With PET-MAD-S 1.6 (machine-learned potential), we obtain for ordered Cd$_{0.2}$Zn$_{0.8}$Se (100) (I$\bar{4}$m2) (8.2-Å-thick slab) a γ$_{surf}$ of 0.41 J/m2.
Calculations on ordered Ga$_{0.6}$Al$_{0.4}$Sb (11$\bar{2}$0) (R3m) (8.8-Å-thick slab) with AM05 (remark: doubtful: it includes the strain energy of another functional's geometry) yield a γ$_{surf}$ of 0.54 J/m2.